| Compound | Symmetry | Method | DOS near E_F (about ±0.2 eV) [states/eV per atom] |
|---|---|---|---|
| C15 NbCr₂ | Fd3̄m, No. 227 | WC | 1.163 |